{"formula": "Zn7Se5Te2", "sg": "R3m", "case": "P dopant on a Se site (P_Se) (site 2 of 5), 1-in-15 replacement", "xc": "LDA", "remark": "doubtful: it includes the strain energy of another functional's geometry", "substitution energy [eV]": 1.46}
{"formula": "Al6P5As", "sg": "C222", "case": "Hg dopant on an Al site (Hg_Al) (next to 1 As and 3 P), 1-in-24 replacement", "xc": "PBEsol", "substitution energy [eV]": 2.27}
{"formula": "CaLa2CoBi", "sg": "P2/m", "case": "Ba dopant on a La site (Ba_La), 1-in-12 replacement", "xc": "MACE-MPA-0 (machine-learned potential)", "substitution energy [eV]": 0.74}
{"formula": "RbSO2H", "sg": "C2/m", "case": "N dopant on an O site (N_O) (site 2 of 3), 1-in-16 replacement", "xc": "HSE06", "substitution energy [eV]": 5.01}
{"formula": "AuIn2", "sg": "Fm-3m", "case": "Ti substituting for In, 1 in 16", "xc": "HSE06", "remark": "doubtful: it includes the strain energy of another functional's geometry", "substitution energy [eV]": 0.60}
{"formula": "CsRbLa2O4", "sg": "P-6m2", "case": "Sr substituting for La, 1 in 8", "xc": "SevenNet-0 (machine-learned potential)", "substitution energy [eV]": 3.07}
{"formula": "MnRh2Ga", "sg": "P4/mmm", "case": "Li substituting for Ga, 1 in 8", "xc": "MACE-MPA-0 (machine-learned potential)", "substitution energy [eV]": 0.92}
{"formula": "MgY4Ga3", "sg": "P4/mmm", "case": "Zn substituting for Mg, 1 in 4", "xc": "r2SCAN+SOC", "remark": "doubtful: it includes the strain energy of another functional's geometry", "substitution energy [eV]": -0.77}
{"formula": "TiMnO4", "sg": "P21/c", "case": "S substituting for O (next to 1 Mn and 2 Ti), 1 in 24", "xc": "r2SCAN", "substitution energy [eV]": 4.72}
{"formula": "pyrite-type PdN2", "case": "F dopant on a N site (F_N), 1-in-32 replacement", "xc": "PBEsol", "remark": "doubtful", "substitution energy [eV]": 0.34}
{"formula": "chalcopyrite CuAlS2", "case": "Ge dopant on an Al site (Ge_Al), 1-in-8 replacement", "xc": "PBEsol", "substitution energy [eV]": 2.71}
{"formula": "Mn5Si3-type Zr5Si3", "sg": "P63/mcm", "case": "Ca dopant on a Zr site (Ca_Zr) (15-fold site), 1-in-20 replacement", "xc": "HSE06", "substitution energy [eV]": 1.60}
{"formula": "Mg9In2Al", "sg": "P4/mmm", "case": "Ga dopant on a Mg site (Ga_Mg) (site 1 of 4), 1-in-36 replacement", "xc": "MACE-MPA-0 (machine-learned potential)", "substitution energy [eV]": -0.17}
{"formula": "ZrNi8Zn3", "sg": "P3m1", "case": "Al substituting for Zn (next to 12 Ni, 1 Zn and 3 Zr), 1 in 9", "xc": "HSE06", "substitution energy [eV]": -0.77}
{"formula": "cubic perovskite SrFeO3", "case": "Nb dopant on a Sr site (Nb_Sr), 1-in-8 replacement", "xc": "r2SCAN", "remark": "doubtful", "substitution energy [eV]": 0.85}
{"formula": "Cu3In2GaSe6", "sg": "C2", "case": "Cd dopant on a Cu site (Cd_Cu) (site 2 of 4), 1-in-6 replacement", "xc": "MACE-MPA-0 (machine-learned potential)", "substitution energy [eV]": -0.17}